Simulation summary

| formula | space group | case | observed | theory | remark | EA [eV] |
|---|---|---|---|---|---|---|
| lead monoxide | - | atomically thin sheet | - | DFT (PBEsol) | - | 2.14 |
| beta-tin(IV) nitride | - | (0001) slab, d_slab = 3.5 Å | - | PBEsol+D3 | - | 4.82 |
| AsPS₃ | No. 14 | atomically thin sheet, layer count 4 | - | PBE+D3(BJ) | - | 3.93 |
| rock-salt magnesium sulphide | No. 225 | (110) slab, d_slab = 7.3 Å | - | DFT (PBEsol) | - | 3.43 |
| In₃Se₂S | No. 8 | atomically thin sheet, layer count 2 | - | PBE+D4 | - | 4.58 |
| Sb2SSeTe | R3m | sheet, 1 layer | - | hybrid DFT (HSE06) | doubtful | 4.88 |
| Ge₂SSe | No. 26 | atomically thin sheet, layer count 3 | - | DFT (r2SCAN) | doubtful | 3.40 |
| SnSi₄C₂Ge₃ | No. 8 | (010) slab, d_slab = 3.6 Å | - | DFT (PBE) | - | 3.90 |
| tin germanide (SnGe) | No. 186 | (101̄0) slab, slab thickness 7.4 Å, H-passivated | - | DFT-LDA | - | 3.85 |
| indium aluminum phosphide (In₃AlP₄) | No. 8 | (010) slab, d_slab = 8.3 Å | - | HSE06@PBE | - | 3.68 |
| rhombohedral perovskite lanthanum aluminum oxide | - | (112̄0) slab, d_slab = 8.0 Å | - | DFT (PBEsol) | - | 2.45 |
| InGaSSe | No. 160 | atomically thin sheet, number of layers: 1 | - | PBE+D3(BJ) | - | 4.49 |
| strontium zirconium titanium oxide (Sr₂ZrTiO₆) | No. 87 | (100) slab, d_slab = 5.6 Å | - | DFT (PBE) | - | 1.36 |
| wolframite-type scandium orthotantalate | No. 13 | (010) slab, d_slab = 11.3 Å | - | WC | - | 2.82 |
| TaNO | C2/m | (001) surface, 6.4 Å film | - | DFT (PBE) | - | 3.99 |
| Si₃C₂Ge | No. 44 | (100) slab, d_slab = 7.8 Å | - | DFT (PBEsol) | - | 5.00 |
| Ge₂SiC | No. 156 | (112̄0) slab, d_slab = 7.1 Å | - | DFT (PBE) | - | 4.23 |
| hexagonal germanium oxide | - | (0001) slab, d_slab = 9.6 Å | - | HSEsol | - | 4.58 |
| Hf₃S₃Te₂Se | - | atomically thin sheet | - | hybrid DFT (HSE06) | - | 4.59 |
| BiSbSe2Te | R3m | sheet, 3 layers | - | PBE+D3(BJ) | - | 4.77 |
| CsTlClI | No. 99 | (110) slab, d_slab = 14.1 Å | - | HSE06@PBE | - | 1.82 |
| GeSi₃ | No. 156 | (112̄0) slab, slab thickness 7.7 Å, H-passivated | - | DFT (r2SCAN) | - | 3.07 |
| orthorhombic tridymite (silicon dioxide) | No. 20 | (110) slab, d_slab = 4.4 Å | SiO2 (phase not stated): electron affinity = 0.9 eV | DFT (r2SCAN) | - | 2.32 |
| carborundum | No. 194 | (101̄0) slab, d_slab = 4.9 Å | SiC (4H, P63mc): electron affinity = 3.2 eV | PBE+rVV10L | - | 5.77 |
| vacancy-ordered double perovskite cesium hexaiodoplatinate | - | (111) slab, d_slab = 13.0 Å | - | DFT (r2SCAN) | - | 4.67 |
| Mo₂S₃Se | No. 11 | atomically thin sheet, number of layers: 1 | - | HSE06@PBE | doubtful | 3.97 |
| BaSnS2 | P21/c | (010) surface, 6.0 Å film | - | DFT (r2SCAN) | - | 1.69 |
| corundum-type indium sesquioxide | - | (0001) slab, d_slab = 9.7 Å | In2O3 (Ia-3): electron affinity = 4.5 eV | DFT (r2SCAN) | - | 4.63 |
| Cd5S2SeTe2 | R3m | (11-20) surface, 6.5 Å film | - | LAK | - | 3.78 |
| tungsten molybdenum oxide (WMoO₆) | No. 6 | atomically thin sheet, layer count 2 | - | DFT (PBE) | doubtful | 8.10 |
| boron nitride | No. 187 | atomically thin sheet, layer count 2 | BN (cubic, F-43m): electron affinity = -0.3 eV | r2SCAN+rVV10 | doubtful | 1.02 |
| Cd₅S₃Se₂ | No. 160 | (112̄0) slab, d_slab = 4.3 Å | - | revPBE+D3 | - | 3.54 |